{"compound": "surface of amorphous HfO₂, initially bare, where 5.0 O per nm² are each replaced by 2 Cl", "system": "recoil ejection of HfCl4 from the surface, outward normal kick, whole HfCl₄ moiety with shared ligands, anchored by 1 Hf-O, 1 Hf-Cl and 1 Cl-Hf bonds, Hf 1.94 Å below the highest atom, 1.19 nm² cell, 0 K", "method": "DFT (r2SCAN)", "remark": "a learned potential made the glass", "Hf–O bond length to the surface before the recoil [Å]": 2.24, "Hf–Cl bond length to the surface before the recoil [Å]": 2.72, "Cl–Hf bond length to the surface before the recoil [Å]": 2.48, "mean hafnium-chlorine bond length within the group before the kick [Å]": 2.39, "total QTAIM charge of the group prior to recoil [e]": -0.01, "initial Bader charge of the Hf recoil atom [e]": 2.38}